Simulation summary

Crystal	Case	Functional	Remark	Energy change on reactant adsorption (adsorbed minus separated) [eV]	Reaction energy from separated reactants to separated products [eV]	E_rxn at the preferred site among those considered (non-interacting reactants to non-interacting products) [eV]	Relative energy of the adsorbed product state before desorption (separated reactants = 0) [eV]	Gaseous product desorption energy [eV]
α-cristobalite SiO2(101) surface with 4.9 single silanol groups/nm²	reaction O-H* + Ti(C5Me5)(OMe)3 → O-Ti(C5Me5)(OMe)2* + MeOH (first ligand exchange), 1.63 nm² cell	RPBE//r2SCAN+rVV10	not checked against measurements	0.10	0.03	-0.05	0.56	-0.52